When a two-dimensional (2D) nanosheet of Sn₂TeSSe₂ in P2/m (1 layer thick) is calculated with PBE+D3(BJ), the mean distance to the nearest neighbour is 2.705 Å, the height between the outermost atoms is 3.543 Å, the lattice constant a is 3.789 Å and the lattice constant b is 6.696 Å. We ran PBEsol on the (11-20) surface of CsRb3IrCuC4 in P3m1 (5.5 Å film) and found that its mean distance to the nearest neighbour is 2.086 Å, its distance between the film's outermost nuclei is 3.859 Å and its shortest distance between two atoms is 1.280 Å. We ran rev-vdW-DF2 on a two-dimensional (2D) nanosheet of GeSb₂SeTe₃ in R3m (1 layer thick) and found that its mean distance to the nearest neighbour is 2.929 Å, its height between the outermost atoms is 11.06 Å and its lattice constant a is 4.171 Å. When the half-Heusler MnCoSb (110) surface (10.3 Å thick layer) is calculated with PBE, the mean distance to the nearest neighbour is 2.466 Å, the distance between the film's outermost nuclei is 8.584 Å and the shortest distance between two atoms is 2.320 Å. When a (010) thin film of TiMo (approximately 9 Å thick, {110} in cubic notation, with niobium replacing the outermost titanium) is calculated with PBEsol, the mean distance to the nearest neighbour is 2.645 Å, the height between the outermost atoms is 7.073 Å and the distance from a replaced site to the nearest atom of the rest of the film is 2.650 Å. When the (001) face of karrooite (magnesium dititanate) in Cmcm (15.0 Å thick layer) is calculated with PBEsol, the mean distance to the nearest neighbour is 1.856 Å, the distance between the film's outermost nuclei is 13.97 Å and the shortest distance between two atoms is 1.676 Å. When the Au₂PbP₂ (110) surface in Cmcm (12.7 Å thick layer) is calculated with PBE, the mean distance to the nearest neighbour is 2.425 Å, the distance between the film's outermost nuclei is 11.94 Å and the shortest distance between two atoms is 2.217 Å. When the Na₃In₂CoO₆ (010) surface in C2/m (4.7 Å thick layer) is calculated with r2SCAN, the mean distance to the nearest neighbour is 2.069 Å, the distance between the film's outermost nuclei is 3.125 Å and the shortest distance between two atoms is 1.976 Å. When the L10 NiCu (110) surface (3.5 Å thick layer) is calculated with PBEsol, the mean distance to the nearest neighbour is 2.393 Å, the distance between the film's outermost nuclei is 1.764 Å and the shortest distance between two atoms is 2.349 Å. We ran PBE on the NaLaOSe (112̄0) surface in R3m (4.0 Å thick layer) and found that its mean distance to the nearest neighbour is 2.340 Å, its distance between the film's outermost nuclei is 2.712 Å and its shortest distance between two atoms is 2.141 Å. We ran PBEsol on the alpha-quartz germanium dioxide (0001) surface (7.6 Å thick layer) and found that its mean distance to the nearest neighbour is 1.758 Å, its distance between the film's outermost nuclei is 5.557 Å and its shortest distance between two atoms is 1.728 Å. When a sheet of TlGaSSe in P3m1 (3 layers) is calculated with PBE+D3(BJ), the mean distance to the nearest neighbour is 2.538 Å, the height between the outermost atoms is 21.20 Å and the mean spacing of the layers is 8.041 Å. We ran PBE on the (100) surface of RhPd2 in C2/m (13.5 Å film) and found that its mean distance to the nearest neighbour is 2.706 Å, its distance between the film's outermost nuclei is 11.36 Å and its shortest distance between two atoms is 2.650 Å. We ran PBEsol on the (11-20) surface of WMoN2 in P3m1 (4.4 Å film) and found that its mean distance to the nearest neighbour is 1.955 Å, its distance between the film's outermost nuclei is 3.163 Å and its shortest distance between two atoms is 1.916 Å. When the (010) surface of NbW in Cmme (4.6 Å film) is calculated with PBE, the mean distance to the nearest neighbour is 2.679 Å, the distance between the film's outermost nuclei is 2.292 Å and the shortest distance between two atoms is 2.555 Å. We ran PBE+D3(BJ) on a two-dimensional (2D) nanosheet of 3R-tantalum diselenide in R3m (4-layer stack) and found that its mean distance to the nearest neighbour is 2.597 Å, its height between the outermost atoms is 22.23 Å and its mean spacing of the layers is 6.287 Å. We ran PBE on the (110) surface of ZrTiC2 in P4/mmm (9.1 Å film) and found that its mean distance to the nearest neighbour is 2.192 Å, its distance between the film's outermost nuclei is 6.904 Å and its shortest distance between two atoms is 2.077 Å. When the (010) surface of GeSiP2 in Cm (8.6 Å film) is calculated with PBEsol, the mean distance to the nearest neighbour is 2.311 Å, the distance between the film's outermost nuclei is 6.899 Å and the shortest distance between two atoms is 2.240 Å. When the orthorhombic platinum silicide (001) surface (6.0 Å thick layer) is calculated with PBE, the mean distance to the nearest neighbour is 2.427 Å, the distance between the film's outermost nuclei is 4.915 Å and the shortest distance between two atoms is 2.407 Å. When the Li₂Ga (010) surface in Cmcm (9.4 Å thick layer) is calculated with PBEsol, the mean distance to the nearest neighbour is 2.689 Å, the distance between the film's outermost nuclei is 8.826 Å and the shortest distance between two atoms is 2.601 Å. When the niobium arsenide (110) surface in I4₁md (8.5 Å thick layer) is calculated with LDA, the mean distance to the nearest neighbour is 2.542 Å, the distance between the film's outermost nuclei is 7.503 Å and the shortest distance between two atoms is 2.458 Å. When the vacancy-ordered double perovskite cesium hexabromoplatinate (110) surface (15.6 Å thick layer) is calculated with r2SCAN, the mean distance to the nearest neighbour is 2.771 Å, the distance between the film's outermost nuclei is 14.87 Å and the shortest distance between two atoms is 2.480 Å. We ran PBE on the IrNi₃ (112̄0) surface in R3̄m (7.8 Å thick layer) and found that its mean distance to the nearest neighbour is 2.437 Å, its distance between the film's outermost nuclei is 6.504 Å and its shortest distance between two atoms is 2.371 Å. When a two-dimensional (2D) nanosheet of WPBr in R3m (1 layer thick) is calculated with PBE+D3(BJ), the mean distance to the nearest neighbour is 2.513 Å, the height between the outermost atoms is 3.465 Å and the lattice constant a is 3.219 Å.